DFT results

clausthalite (PbSe), Ca_Pb center, at the chemical-potential limit giving the lowest formation energy, Δμ(Ca) = -3.32 eV, Δμ(Pb) = 0 eV (elemental references) / r²SCAN+rVV10 with HSE06 band edges (remark: not checked against measurements) / formation energy E_f of the defect with charge 0 for a Fermi level at the top of the valence band: 0.12 eV / defect formation energy with E_F halfway between the VBM and CBM: 0.12 eV
tetragonal (P42/nmc) Hf0.5Zr0.5O2 with Sc on 9.38% of the cation sites and P on 9.38% of the cation sites, stress-free, one quasi-random Hf13Zr13Sc3P3O64 cell / HSE (remark: not checked against measurements; the tetragonal cell is distorted, and is tetragonal only on average; the cell is held, and may deform if free) / ⟨ε_∞⟩: 4.34
monoclinic Ga₂O₃, (S_O + V_Ga) complex, Ga site with 4 O neighbours at a mean 1.84 Å and O site with 3 Ga neighbours at a mean 1.91 Å, magnetic moment 1 μ_B at q = -2 and 0 μ_B at q = -3 / r²SCAN (remark: one charge is never the lowest (negative U); the host also self-traps holes; such barriers missed their lab check, and real ones can be far lower) / activation barrier for capture of a hole at charge -3, Marcus model: 0.45 eV
the reaction Rh(EtCp)(chd)* + O* → Rh(chd)* + cyclo[C(CH2CH3)(O)CHCHCHCH]* on Rh(211) precovered with 7.9 O per nm², 1.78 nm² cell, chd: 1,3-cyclohexadiene / harmonic transition-state theory on rev-vdW-DF2 (remark: this method missed its lab check on clean surfaces' barriers; the layer rearranges into a higher form than its reference, and a lower one may exist; an adsorbate's ring lies on the surface, and has nearly left its metal; the surface itself rearranges; DFT didn't follow the whole path; may be too fast, as any rise to the separated fragments isn't counted) / log10(k_f/s⁻¹) at 200 °C, per site at unit coverages: -3.5 / log10(k_f/s⁻¹) at 300 °C, per site at unit coverages: -0.5 / log10(k_f/s⁻¹) at 400 °C, per site at unit coverages: 1.5